| Formula | Symmetry | Case | Method | Calculated band gap [eV] | measured |
|---|---|---|---|---|---|
| ordered LiMg0.5Zn0.5As | P-4m2 | 1:1 superlattice | MS-PBEl | 1.2 | - |
| IrCoSi2 | Pmn2_1 | - | GGA-PBEsol | 0.0 | - |
| ordered In0.5Ga0.5S0.5Se0.5 | P6_3mc | sheared by +1.5% between the [1-100] and [0001] axes | HISS | 2.0 | - |
| chalcopyrite AgFeSe2 | - | - | HSE06 hybrid DFT | 1.7 | band gap 0.23 eV (chalcopyrite) |
| RuAsO4 | I4_1md | - | GGA-PBEsol | 0.0 | - |
| ordered Mo0.5W0.5S3 | P4cc | - | DD-r²SCANH+SOC | 1.8 | - |
| Ta7Pt | I4/mmm | - | LDA (VWN) | 0.0 | - |
| ordered AlAs0.2Sb0.8 | R3m | - | HSE06 hybrid DFT | 1.1 | - |
| Ag3CuAl4 | P4/mmm | on the lattice of Ru3CuAl4 | DFT-LDA | 0.0 | - |
| MgCd2SnO4 | R3m | - | LDA+U | 0.0 | - |
| CdHg2Zn2Se5 | I-4m2 | +1% biaxial strain in the (001) plane | vdW-DF-cx | 0.2 | - |
| KRb2Cu3AsP | R3m | - | r2SCAN meta-GGA | 1.6 | - |
| LaBN2 | R-3m | - | M08-HX | 5.5 | - |
| Hg3STe2 | P3m1 | - | r2SCAN meta-GGA | 0.0 | - |
| Sc2VC2 | C2/c | - | r²SCAN+SOC | 0.0 | - |
| Mg2PbZnSe4 | I-42m | - | B1WC | 2.1 | - |